Simulation summary

[HSE06] HfTi5Nb2N8 (I4/mmm), V substituting for Ti (site 1 of 2), 1 in 10 (remark: doubtful: the cell isn't fully relaxed): electronic DOS in a window of about ±0.4 eV centered on the Fermi energy = 0.326 states/eV per atom, spin polarisation in the vicinity of the Fermi level = -9.57 %, net spin magnetic moment per cell = 0.979 Bohr magnetons, maximum site-projected spin moment = 1.947 Bohr magnetons
[MS-B86bl] AuCu2InSn4 (P-3m1): electronic DOS in a window of about ±0.4 eV centered on the Fermi energy = 0.409 states/eV per atom
[r2SCAN+rVV10] rhombohedral FeGa (No. 166), cadmium incorporated on the gallium sublattice (site 1 of 3), 1 out of 13: electronic DOS in a window of about ±0.4 eV centered on the Fermi energy = 0.471 states/eV per atom, spin polarisation in the vicinity of the Fermi level = -59.20 %, net spin magnetic moment per cell = 31.69 Bohr magnetons, maximum site-projected spin moment = 2.768 Bohr magnetons
[r2SCAN+rVV10] tetragonal Ni4Sn6Y (No. 121): electronic DOS in a window of about ±0.4 eV centered on the Fermi energy = 0.515 states/eV per atom
[HISS] monoclinic BaSb3 (No. 12), bismuth incorporated on the antimony sublattice (3-fold site), 1 out of 24: electronic DOS in a window of about ±0.4 eV centered on the Fermi energy = 0.075 states/eV per atom
[HSE06] orthorhombic AgAl6NiTi4 (No. 44), neutral antisite nickel on the aluminum sublattice (site 4 of 6), 24-atom host supercell: electronic DOS in a window of about ±0.4 eV centered on the Fermi energy = 0.522 states/eV per atom
[SOGGA] cubic Cr2Ti (No. 227), manganese incorporated on the titanium sublattice, 1 out of 8: electronic DOS in a window of about ±0.4 eV centered on the Fermi energy = 0.776 states/eV per atom, spin polarisation in the vicinity of the Fermi level = 14.59 %, net spin magnetic moment per cell = 1.343 Bohr magnetons, maximum site-projected spin moment = 1.966 Bohr magnetons
[r2SCAN] TaSn3S6Se2, neutral S vacancy (site 3 of 6) in a sheet, 36-atom cell: electronic DOS in a window of about ±0.4 eV centered on the Fermi energy = 0.204 states/eV per atom
[OFR2] Sc3RuGa3Ge2 (P31m): electronic DOS in a window of about ±0.4 eV centered on the Fermi energy = 0.291 states/eV per atom
[LDA (VWN)] cubic Ge6Ir7Sc4 (No. 229), silver incorporated on the iridium sublattice (6-fold site), Ag doping level: 7.14%: electronic DOS in a window of about ±0.4 eV centered on the Fermi energy = 0.414 states/eV per atom
[HSE06] RhCu2Al4 (Cmmm): electronic DOS in a window of about ±0.4 eV centered on the Fermi energy = 0.185 states/eV per atom
[r2SCAN] BaPt4Al6 (P-6m2), neutral Al vacancy (11-fold site), 33-atom cell: electronic DOS in a window of about ±0.4 eV centered on the Fermi energy = 0.365 states/eV per atom
[r2SCAN] tetragonal Al5Ir (No. 140): electronic DOS in a window of about ±0.4 eV centered on the Fermi energy = 0.270 states/eV per atom
[HISS] rhombohedral Bi3La8SeTe4 (No. 166): electronic DOS in a window of about ±0.4 eV centered on the Fermi energy = 0.412 states/eV per atom
[N12-SX] hexagonal Sb2Sc6Zn (No. 189): electronic DOS in a window of about ±0.4 eV centered on the Fermi energy = 0.772 states/eV per atom
[HSE06] cubic Au3Cu (No. 221), manganese incorporated on the copper sublattice, Mn doping level: 25%: electronic DOS in a window of about ±0.4 eV centered on the Fermi energy = 0.245 states/eV per atom, spin polarisation in the vicinity of the Fermi level = -7.08 %, net spin magnetic moment per cell = 4.831 Bohr magnetons, maximum site-projected spin moment = 4.615 Bohr magnetons
[r2SCAN] orthorhombic Au5Ta (No. 38), molybdenum incorporated on the tantalum sublattice, 1 out of 6: electronic DOS in a window of about ±0.4 eV centered on the Fermi energy = 0.502 states/eV per atom
[r2SCAN+SOC] monoclinic In5Se6Sn (No. 8), middle impurity pair: electronic DOS in a window of about ±0.4 eV centered on the Fermi energy = 0.080 states/eV per atom
[r2SCAN] Nb2CuSn (P4/mmm): electronic DOS in a window of about ±0.4 eV centered on the Fermi energy = 0.442 states/eV per atom
[r2SCAN] monoclinic Ge7Si6Sn3 (No. 8), neutral tin vacancy (site 3 of 3), 32-atom host supercell: electronic DOS in a window of about ±0.4 eV centered on the Fermi energy = 0.131 states/eV per atom
[HSE06] hexagonal Co2Sc3Zn3 (No. 189), neutral antisite zinc on the scandium sublattice, 24-atom host supercell: electronic DOS in a window of about ±0.4 eV centered on the Fermi energy = 0.567 states/eV per atom
[PBEsol] hexagonal Nb6Sn6Sr (No. 191), neutral antisite niobium on the tin sublattice (site 3 of 3), 26-atom host supercell: electronic DOS in a window of about ±0.4 eV centered on the Fermi energy = 0.618 states/eV per atom
[r2SCAN] rhombohedral Ag5Cu2 (No. 166), indium incorporated on the silver sublattice (site 1 of 3), 1 out of 20 (remark: doubtful): electronic DOS in a window of about ±0.4 eV centered on the Fermi energy = 0.248 states/eV per atom
[PBEsol] Y8PtGe3Te4 (R-3m), neutral Ge vacancy, 32-atom cell: electronic DOS in a window of about ±0.4 eV centered on the Fermi energy = 0.504 states/eV per atom